Y₂NiRh in Fm3̄m, No. 225 by r²SCAN => bulk modulus B 103 GPa
CuFeF₆ in R3̄, No. 148 by PBE => formation energy -1.82 eV/atom